Simulation summary

Crystal & Symmetry & System & Method & Remark & Result \\
\hline
3C-SiC & F$\bar{4}$3m & gold substituting for silicon (Au$_{Si}$), 3C polytype, charge 0, spin 3/2, about Td symmetry, nucleus: C with 3 Si at 1.85 Å and 1 Au at 2.12 Å, 2.12 Å from the atom with the most spin, mean of 4 alike & HSE06 & - & carbon-13 contact hyperfine coupling 12.1 MHz; anisotropic ¹³C HFC A$_{aniso}$ (A∥ = A$_{iso}$ + 2A_aniso) 10.8 MHz; Voronoi spin population of the atom 0.396 electrons; integrated s spin density inside the atomic PAW sphere 0.012 electrons; net p-electron spin within the atom's projector augmented-wave sphere 0.210 electrons \\
C & Fd$\bar{3}$m & silicon–vacancy pair (Si$_{C}$–Vac$_{C}$), charge 0, spin 1, about D3d symmetry, nucleus: C with 4 C at 1.54 to 1.56 Å, 1.54 Å from the atom with the most spin, mean of 6 alike & r²SCAN on HSE06 geometries & in a test radical the isotropic part was over 25% off the all-electron value & carbon-13 contact hyperfine coupling -3.76 MHz; anisotropic ¹³C HFC A$_{aniso}$ (A∥ = A$_{iso}$ + 2A_aniso) 0.46 MHz \\